Computed values

According to LAK, orthorhombic ordered Sn<sub>0.25</sub>Ge<sub>0.25</sub>Si<sub>0.5</sub>O<sub>2</sub> (space group Cmm2) (-2% biaxial strain in the (001) plane) has a mean electron mass of 0.34 electron masses.

At the PBE+D3 level, trigonal ordered In<sub>1.5</sub>Al<sub>1.5</sub>N<sub>2</sub>P (space group P3m1) shows a calculated band gap of 0.00 eV.

According to PBEsol, tetragonal Ba<sub>3</sub>TaTi<sub>2</sub>O<sub>9</sub> (space group P4/mmm) (-2% biaxial strain in the (001) plane) has a volume of 12.6 Å³ per atom.

At the r2SCAN level, monoclinic GeSn<sub>2</sub>N<sub>4</sub> (space group P2<sub>1</sub>/m) (-1.5% uniaxial strain along [001]) shows a lattice constant a of 8.568 Å, a lattice constant b of 3.319 Å, a lattice constant c of 8.486 Å, a density of 5.737 g/cm³, a mean distance to the nearest neighbour of 1.921 Å and a shortest distance from N to its first shell of neighbours of 1.828 Å.

At the GFN1-xTB (tight binding) level, monoclinic ordered AlP<sub>0.25</sub>As<sub>0.5</sub>Sb<sub>0.25</sub> (space group Pm) (-2.25% biaxial strain in the (010) plane, other dimensions held) (remark: without LO-TO splitting) shows a top optical phonon of 461 cm⁻¹.

At the GFN1-xTB (tight binding) level, InGa2N3 (space group I-4m2) (+2% uniaxial strain along [001], other dimensions held) (remark: without LO-TO splitting) shows a top optical phonon of 460 cm⁻¹.

According to r2SCAN, a two-dimensional crystal of cobalt ditelluride (CoTe<sub>2</sub>) has a work function of 5.21 eV.

According to PBE+D3(BJ), rhombohedral ordered Ga<sub>0.5</sub>Al<sub>0.5</sub>As<sub>0.5</sub>Sb<sub>0.5</sub> (space group R3m) (+2% biaxial strain in the (0001) plane) has a volume of 26.5 Å³ per atom.

According to PBEsol, cubic strontium difluoride (space group Fm-3m) (-2.25% biaxial strain in the (001) plane) has an energy relative to the unstrained cell of 7.892 meV/atom and a mean in-plane stress, positive in tension of -3.238 GPa.

At the LDA level, SnPtS4 (space group P-3m1) shows a hole mass (harmonic mean over directions) of 1.165 m_e.

At the PBE level, Mn3Fe3GaSi (space group R3m) (+1.5% uniaxial strain along [0001], other dimensions held) (remark: doubtful) shows a mean distance to the nearest neighbour of 2.431 Å, a shortest distance from Fe to its first shell of neighbours of 2.398 Å and a longest distance from Fe to its first shell of neighbours of 2.897 Å.

According to PET-OMAD-S (machine-learned potential), In2ScAlN4 (space group Pm) (+3% biaxial strain in the (100) plane) has a volume of 14.4 Å³ per atom.